Computed values

formula  symmetry  functional  result
orthorhombic Cl7CsLa2  #63  r2SCAN+rVV10  volume per atom 29.8 Å^3/atom
cubic H6HfLiOs2  #225  r²SCAN  ρ_calc 11.15 g/cm^3; decomposition energy (negative if stable) 231 meV per atom; cohesive energy E_c 3.88 eV atom⁻¹; density of states at the Fermi energy 0.24 per eV per atom
hexagonal Al3C3Hf  #194  PBE  bulk modulus 185 GPa
LaRe2Ni9  R-3m  r²SCAN  bulk modulus 195 GPa